At the LDA level, Sr₂TiRuO₆ in P4/mmm (+2.4% biaxial strain in the (001) plane) shows a N(E) within ~0.2 eV of E_F of 0.431 states/eV per atom.